First-principles data

| Compound | Symmetry | Case | Theory | Remark | Result | experimental value |
|---|---|---|---|---|---|---|
| SnGeSeTe | R3m | - | PET-MAD-S 1.6 (machine-learned potential) | doubtful: it relaxed to a cell whose proportions differ from the given one's by over 8% | V/N 28 A^3/atom | - |
| ordered In$_{0.4}$Al$_{0.6}$Sb | Cm, no. 8 | neutral In-on-Al antisite (In$_\text{Al}$) (site 1 of 3), 30-atom cell | PBE | - | mean radial shift ⟨Δr⟩ of the defect's first neighbours (negative if inward) 0.126 angstrom; max. displacement of host atoms 0.144 angstrom | - |
| ordered Sn$_{0.5}$Si$_{1.5}$GeC | P3m1, no. 156 | - | GFN1-xTB (tight binding) | - | density of electronic states g(E) within roughly 0.4 eV on either side of the Fermi level 0.111 states/eV per atom | - |
| Si$_2$CGe | P3m1, no. 156 | neutral Ge-on-C antisite (Ge$_\text{C}$) (site 2 of 2), 32-atom cell | r2SCAN+D3(BJ)-ATM | - | density of electronic states g(E) within roughly 0.4 eV on either side of the Fermi level 0.102 states/eV per atom | - |
| ordered Si$_{0.5}$Ge$_{2.5}$N$_4$ | Pm, no. 6 | - | MACE-MPA-0 (machine-learned potential) | - | formation energy per atom -0.3 eV/atom | - |
| ordered In$_{0.8}$Ga$_{0.2}$As$_{0.8}$Sb$_{0.2}$ | Cm, no. 8 | neutral As-on-In antisite (As$_\text{In}$) (site 2 of 4), 30-atom cell, from the pure elements | PBEsol | - | E$_{form}$ 1.6 eV | - |
| (001)-oriented tetragonal scheelite bismuth orthovanadate surface | - | 8.7 Å film | PBE+U | doubtful: it includes the strain energy of another functional's geometry | surface energy γ 0.3 J m⁻² | - |
| ordered Ga$_{0.5}$Al$_{0.5}$N | Cm, no. 8 | Cd at the Al position (Cd$_\text{Al}$) (site 2 of 3), 1 in 9 | PBE | - | M$_{tot}$ per cell 0.929 μ_B; maximum local spin moment 0.131 μ_B | - |
| (0001)-oriented rhombohedral vanadium trioxide surface | - | 4.8 Å film | PBE | - | work function φ 3.2 eV | V2O3 (R-3c): work function = 4.9 eV (photoemission spectroscopy) |
| NbAlCd$_2$S$_6$ | R3, no. 146 | - | LAK | - | calculated max. energy gap near E$_F$ 1.529 eV; calculated HOMO-LUMO gap 1.529 eV | - |
| ThP$_2$ | Pnma, no. 62 | - | PET-OMat-S (machine-learned potential) | - | V/N 22 A^3/atom | - |
| LaBi | - | (001) film, about 10 Å thick, with Ga for the outermost La | PBE | - | density of electronic states g(E) within roughly 0.2 eV on either side of the Fermi level 1.057 states/eV per atom | - |
| NaSbO$_2$ (sodium antimonite) | C2/c, no. 15 | - | r2SCAN | - | V/N 15 A^3/atom | - |
| ordered Ba$_{0.5}$Ca$_{0.5}$Pd$_2$As$_2$ | I4/mmm, no. 139 | - | PBEsol | - | density of electronic states g(E) within roughly 0.4 eV on either side of the Fermi level 0.435 states/eV per atom; mixing energy relative to BaPd$_2$As$_2$ and CaPd$_2$As$_2$ in the P4/mmm structure 16.74 meV/atom | - |
| AlIn$_2$NAs$_2$ | Imm2, no. 44 | neutral Al vacancy (V$_\text{Al}$), 30-atom cell | r2SCAN | - | density of electronic states g(E) within roughly 0.4 eV on either side of the Fermi level 0.326 states/eV per atom | - |
| ordered GaSe$_{0.5}$S$_{0.5}$ | P$\bar{6}$m2, no. 187 | Bi at the S position (Bi$_\text{S}$), 1 in 8 | rev-vdW-DF2 | - | energy of substitution 2.5 eV | - |
| Ni$_3$Pd$_2$IrSi$_3$ | Amm2, no. 38 | - | LDA | doubtful: it includes the strain energy of another functional's geometry | mixing energy relative to PdNiSi and IrNiSi in the P$\bar{6}$2m structure 2.255 meV/atom | - |
| Ge3N4 | I-43d | C substituting for N, 1 in 16 | MS2 | - | M$_{tot}$ per cell 1 μ_B; maximum local spin moment 0.246 μ_B | - |
| TiNbCoRu | Imma | - | MACE-MPA-0 (machine-learned potential) | - | bulk elastic modulus 196 GPa | - |
| AlSb (aluminum antimonide) | P3m1, no. 156 | neutral H interstitial defect (H$_\text{i}$), under +0.8% of biaxial strain in the (0001) plane, 36-atom cell, Al-rich | LDA | doubtful: it includes the strain energy of another functional's geometry | E$_{form}$ 1.1 eV | - |
| BaZn2P2 | I4/mmm | (101) surface, 7.6 Å film | optB88-vdW | - | electron affinity χ 4.2 eV | - |
| Pt$_4$O$_4$SeS$_3$ | P3m1, no. 156 | two-dimensional crystal, 1 layer | rVV10 | doubtful | electron affinity χ 4.4 eV | - |
| Cd4TeS3 | P-43m | - | CHGNet 0.3.0+D3(BJ) (machine-learned potential) | - | Voigt–Reuss–Hill shear modulus 7.57 GPa; polycrystalline Young's modulus (Hill) 21.66 GPa; mixing energy relative to CdTe and CdS in the F$\bar{4}$3m structure 15.69 meV/atom; ν$_{VRH}$ 0.430; longitudinal wave speed c$_L$ in a polycrystal 3.482 km/s; transverse acoustic velocity v$_T$ in polycrystalline form 1.220 km/s | - |
| TiAu4 | I4/m | - | PBEsol | - | V/N 17 A^3/atom | - |